Simulation summary

Nb3S4 (P63/m, hexagonal), Fe_Nb center, 16.7% Fe doping
functional: BEEF-vdW
DOS within ~0.4 eV of E_F: 0.425 states/eV per atom
spin polarization P close to the Fermi level: -4.05 %
net magnetic moment of the simulation cell (spin only): 2.47 Bohr magnetons
largest local magnetic moment (spin contribution): 2.716 Bohr magnetons

CaCuBi (P63mc, hexagonal), (10-10) surface plane, film 8.0 angstroms in thickness
functional: HSE06
remark: doubtful
theoretical E_gap: 0.4 eV

CrFe2Pd8 (C2/m, monoclinic), (100) surface plane, film 13.2 angstroms in thickness
functional: rMS-RPBEl
remark: not the ground state; doubtful: it includes the strain energy of another functional's geometry
surface energy γ: 1.8 J m-2

LaCuSe2 (P21/c, monoclinic), Sb_Se center (3-fold site), 1-in-16 replacement
functional: HSE06
remark: doubtful: it includes the strain energy of another functional's geometry
substitution energy: 2.5 eV

Ru2PtCuAl2 (Cmmm), (100) surface, 8.3 Å film
functional: r2SCAN
surface energy γ: 2.3 J m-2

Cs4KH5 (R-3m, rhombohedral)
functional: LDA
theoretical minimum vertical band gap: 1.868 eV

Ag4Sn2Se5 (P-1, triclinic), S_Se center (next to 6 Sn), 1-in-15 replacement
functional: r2SCAN+SOC
DOS within ~0.4 eV of E_F: 0.463 states/eV per atom

NbOBrI2 (C2), neutral O vacancy, 30-atom cell, from the pure elements
functional: SevenNet-0+D3(BJ) (machine-learned potential)
formation energy E_f: 3.8 eV